DFT results

1. In2ScAgPd2 (I4mm, tetragonal): vdW-DF-cx (remark: doubtful: it includes the strain energy of another functional's geometry) mixing energy relative to In2ScPd3 and In2ScAg3 in the P4/mmm structure -9.554 meV/atom